| Formula | Symmetry | Method | Result | experiment |
|---|---|---|---|---|
| La2GeI2 | Pmc2_1 | r2SCAN+rVV10 | formation enthalpy -1.32 eV atom⁻¹ | - |
| Pd2CoGa | I4/mmm | r2SCAN | largest atomic magnetic moment 2.05 μB; magnetisation μ0M 0.45 T; absolute DOS spin polarization at EF 13 %; ferromagnetic stabilization energy relative to the lowest competing magnetic order 69 meV per magnetic atom | - |
| Ag3CuF6 | P-3m1 | r2SCAN | magnetic moment 0.00 μB per atom | - |
| LiCdCl3 | R-3m | HSE06+D3 | theoretical minimum direct band gap 4.69 eV; density ρ 3.08 g/cm3; decomposition energy (negative if stable) 164 meV/atom | - |
| Tl2ZnSiSe4 | I-42m | HSEsol | volume per atom 25.1 Å^3/atom | - |
| ZnBeSe2 | I-42d | r2SCANh | magnetic moment 0.00 μB per atom | - |
| Ra2FeTaO6 | P4/mmm | r2SCAN+U | density ρ 8.93 g/cm3; decomposition energy (negative if stable) 29 meV/atom | - |
| CsTaF6 | R-3 | PBE0 | theoretical minimum direct band gap 9.53 eV; density ρ 4.38 g/cm3; decomposition energy (negative if stable) -71 meV/atom | - |
| LuCoAl2 | Cmcm | r2SCAN | magnetic moment 0.00 μB per atom | - |
| Cs2NiO3 | P-1 | r2SCAN+U | magnetisation μ0M 0.00 T; ferromagnetic stabilization energy relative to the lowest competing magnetic order -2 meV per magnetic atom | - |
| La2MnAlO6 | P2_1/c | r2SCAN+U | volume per atom 11.5 Å^3/atom | - |
| ScTi4Cl10 | P1 | r2SCAN+U+rVV10 | theoretical minimum direct band gap 1.21 eV | - |
| BiOF | Pnma | r2SCAN | theoretical band-gap energy 3.94 eV | BiOF (P4/nmm): band gap = 3.6 eV (approximate value) |
| scheelite-type BaWO4 | I41/a | HSE06 | theoretical minimum direct band gap 6.39 eV | - |
| ordered Hg0.8Cd0.2O | C2 | DD-r2SCANH with spin-orbit coupling | DD-r²SCANH direct–fundamental gap difference Eg,dir − Eg 0.05 eV | - |
| Ti5VGa2 | Fmmm | PBEsol | density ρ 5.85 g/cm3; D(EF) 1.35 per eV per atom | - |